A surface Ni atom (bonded to 4 Si, and to Al of the adsorbate; 0.1 Å below the adsorbate-free surface's top heavy atom) beside reacted AlMe2(OiPr) (split into C4H10AlO (on Ni and Si) and CH3 (on Si)) on bare NiSi(010), in the setting Pnma, whose b is the shortest axis (coverage 0.44 per nm²) was studied in r²SCAN ΔSCF on r²SCAN+rVV10 geometries (remark: its lab check passed, but had no case like this; the thin slab distorts; the surface is metastable, as it has a lower form; other products may be lower), where its Ni 2p3/2 BE shift from the substrate signal equals -0.47 eV, its Ni 2p3/2 XPS shift due to initial-state effects, measured from the substrate's own peak equals -0.62 eV and its final-state contribution to the Ni 2p3/2 core-level shift relative to the substrate peak equals 0.15 eV.